Computed values

Crystal & Symmetry & Theory & Volume [Å³ per atom] \\
\hline
La$_2$AlInO$_6$ (lanthanum aluminum indium oxide) & P2$_1$/c & r2SCAN+rVV10 & 12.4 \\